{"compound": "asymmetrical tilt boundary (-6 6 5)/(1 -1 -3) in face-centered cubic copper, tilt axis [110], misorientation 34.3°", "method": "PBEsol + Landauer transport", "remark": "the same calculation in r2SCAN missed its lab check; may depend on the cell's size; may not be converged", "specific resistance (resistance × area) [fΩ m²]": 0.178, "mean electron reflection probability for incidence from the (-6 6 5) grain [%]": 15.7, "mean electron reflection probability for incidence from the (1 -1 -3) grain [%]": 17.7, "conductance per area from the Landauer formula [×10¹⁵ S/m²]": 0.9361}
{"compound": "NH3 adsorbed on IrAl(110) exposing both Al and Ir atoms", "method": "rev-vdW-DF2", "d(N_ads–Ir_surf), shortest [Å]": 2.21, "N–H bond distance in the adsorbate [Å]": 1.02}
{"compound": "normal-density amorphous SiO2 generated by bond switching", "system": "one H2 molecule, at one cell's lowest site, centred 2.83 Å from the nearest atom of the undisturbed glass, closest contact H to O 2.53 Å", "method": "r2SCAN+rVV10", "remark": "not checked against measurements; the glass is a bond-switching model", "energy of solution from the gas phase (negative if energetically favourable) [eV]": -0.12, "vibrational zero-point contribution to the solution energy E_sol [eV]": 0.06}
{"compound": "pair of neutral He and Mo atoms in vacuum", "system": "lowest electronic state found, relative to the separate atoms", "method": "scalar-relativistic LDA", "remark": "not checked against measurements", "pair potential V(r) at r = 0.7 Å [eV]": 72.02, "pair potential V(r) at r = 0.8 Å [eV]": 44.95, "pair potential V(r) at r = 0.9 Å [eV]": 28.77, "pair potential V(r) at r = 1 Å [eV]": 18.51, "pair potential V(r) at r = 1.1 Å [eV]": 11.84, "pair potential V(r) at r = 1.2 Å [eV]": 7.608}